First-principles data

Q: What does spin-polarized r2SCAN+rVV10 on geometries relaxed without spin give for a shorted FeCAP made of (001)-oriented Pca21 Hf0.5Zr0.5O2 and (111)-oriented, titanium-terminated TiN electrodes (8 cation planes thick, ordered alloy, rock-salt TiN strained to fit the film, abrupt single-domain model, polarization counted from cubic fluorite, with Al in place of the metal of the electrode's first plane at its top interface, at the bottom electrode) (remark: the same calculation in r2SCAN+rVV10 missed its lab check; electrons in the film probably pin an interface's barrier; includes any change in the interface's bonding)?
A: The electron barrier change ΔΦ_n upon polarization switching (away from the electrode minus toward it) is 0.56 eV.

Q: What does PBEsol with a finer k-mesh on r2SCAN+rVV10 geometries give for a short-circuited Mo(110)/Hf0.5Zr0.5O2(001)/Mo(110) capacitor with a polar Pca2_1 film (8 cation planes thick, ordered alloy, bcc Mo strained to fit the film, abrupt single-domain model, polarization counted from cubic fluorite, with Pt in place of the metal of the electrode's first plane at its top interface, at the top electrode) (remark: the same calculation in r2SCAN+rVV10 missed its lab check; an electrode reconstructed; includes any change in the interface's bonding)?
A: The electron barrier change ΔΦ_n upon polarization switching (away from the electrode minus toward it) is -0.95 eV.

Task: estimate the LDA on r2SCAN+rVV10 geometries result for a shorted capacitor of polar (Pca21) ZrO2 (001) between Mo(110) electrodes (8 cation planes thick, bcc Mo strained to fit the film, abrupt single-domain model, polarization counted from cubic fluorite, with 1/2 N added for each outermost cation at its top interface, at the bottom electrode) (remark: the same calculation in r2SCAN+rVV10 missed its lab check; includes any change in the interface's bonding).
Answer: electron barrier change ΔΦ_n upon polarization switching (away from the electrode minus toward it) -0.07 eV